| compound | case | method | remark | result |
|---|---|---|---|---|
| reaction SiH3N(CH3)2* → N(CH3)2* + SiH3* on Si-terminated CoSi2(111) precovered with 4.0 (Cp) per nm² | periodic surface cell of 1.49 square nanometres | r²SCAN+rVV10//rev-vdW-DF2 | the same calculation in rev-vdW-DF2 missed its lab check on clean surfaces' barriers; an adsorbed state may be short-lived; the layer has a lower arrangement that the search missed; the barrier may be too high, as the path starts above the reactants' lowest state; the barrier may be too low, as DFT didn't follow the whole path | activation barrier relative to the adsorbed reactant 2.31 eV |
| elementary step Ir(CF$_3$C(O)CC(CF$_3$)O)(CO)$_2$* → Ir(CO)$_2$* + CF$_3$C(O)CC(CF$_3$)O* over the Ir(100) slab | - | optB88-vdW//rev-vdW-DF2 | the same calculation in rev-vdW-DF2 missed its lab check | activation barrier relative to the adsorbed reactant 0.17 eV |
| AlH(CH$_3$)$_2$* dissociation into Al(CH$_3$)$_2$* and H* on Al-terminated Al$_3$Ta(110) with 7.2 preadsorbed Br atoms per nm² | periodic surface cell of 1.4 square nanometres | rev-vdW-DF2 | this method missed its lab check on clean surfaces' barriers; the surface itself rearranges; the layer rearranges into a lower form than its reference; the layer has a lower arrangement that the search missed; the barrier may be too high, as the path starts above the reactants' lowest state; the saddle has no imaginary mode on a rigid slab; counts from the reactant's rearranged layer; the top may be too high, as its layer is in a higher form than the reactant's; may include a further rebuilding of the surface | activation barrier relative to the adsorbed reactant 1.06 eV |
| surface reaction RhF$_6$_ads → RhF$_5$_ads + F_ads on Rh(111) with 7.9 × 10¹⁴ cm⁻² of preadsorbed CO | periodic surface cell of 1.01 square nanometres | rev-vdW-DF2 | this method missed its lab check on clean surfaces' barriers | activation barrier relative to the adsorbed reactant 0.74 eV |
| *CH$_3$CCH$_3$ → *CH$_3$CCH$_2$ + *H on NiAl(100) (Al-terminated) | - | optB88-vdW//rev-vdW-DF2 | the same calculation in rev-vdW-DF2 missed its lab check | activation barrier relative to the adsorbed reactant 0.96 eV |
| reaction cyclo[C(CH)CCCHCH]* → cyclo[CCCCHCH]* + CH* on Al-terminated D023-ZrAl3(110) | - | RPBE//rev-vdW-DF2 | - | activation barrier relative to the adsorbed reactant 1.83 eV |
| reaction Ni(iPr-dad)2* → Ni(CH3CH(CH3)NCHCHNC(CH3)CH3)(iPr-dad)* + H* on Al-terminated Ni2Al3(10-11) | iPr-dad: 1,4-diisopropyl-1,4-diazabutadiene | r²SCAN+rVV10//rev-vdW-DF2 | the same calculation in rev-vdW-DF2 missed its lab check; a reactant or product has no intact minimum | activation barrier relative to the adsorbed reactant 1.19 eV; transition-state energy referenced to the vapor-phase reactant -1.49 eV |
| H loss from cyclo[C(CH$_2$CH$_3$)CH$_2$CH$_2$CH$_2$CH]* to the surface, giving cyclo[C(CH$_2$CH$_3$)CH$_2$CH$_2$CHCH]* + H*, on Al/Ru-terminated RuAl(110) | - | optB88-vdW//rev-vdW-DF2 | the same calculation in rev-vdW-DF2 missed its lab check | activation barrier relative to the adsorbed reactant 0.42 eV; transition-state energy referenced to the vapor-phase reactant -0.97 eV |
| the reaction MoH2Cp2* → MoH2(Cp)* + (Cp)* on Mo(110) precovered with 1.7 (Cp) per nm² | 1.75 nm² cell | RPBE//rev-vdW-DF2 | an adsorbate's ring lies on the surface, and has nearly left its metal | activation barrier relative to the adsorbed reactant 0.20 eV |
| the reaction Ni(dmap)2* → Ni(dmap)* + dmap* on Ni/Si-terminated NiSi(111) precovered with 1.3 dmap per nm² | 1.54 nm² cell, dmap: 1-dimethylamino-2-propoxide | r²SCAN+rVV10//rev-vdW-DF2 | the same calculation in rev-vdW-DF2 missed its lab check on clean surfaces' barriers; an earlier saddle may be higher | activation barrier relative to the adsorbed reactant 0.53 eV; transition-state energy referenced to the vapor-phase reactant -3.97 eV; ΔE$_a$,app (covered − clean), with gas-phase reference states 0.71 eV |
| the reaction CH3CHCH2* → CH2CHCH2* + H* on Ni-terminated δ-Ni2Si(100) (axes b < a < c) precovered with 13.4 Si per nm² | 1.05 nm² cell | rev-vdW-DF2 | this method missed its lab check on clean surfaces' barriers; the surface itself rearranges; the barrier may be too high, as the path starts above the reactants' lowest state | activation barrier relative to the adsorbed reactant 1.41 eV; E$_a$ of the reverse step, with the products adsorbed apart as the reference 1.47 eV |
| Hf(NH$_2$)Br$_3$* → Hf(HBr)(NH)Br$_2$* on Hf/N-terminated HfN(100) | - | r²SCAN+rVV10//rev-vdW-DF2 | the same calculation in rev-vdW-DF2 missed its lab check | activation barrier relative to the adsorbed reactant 3.27 eV |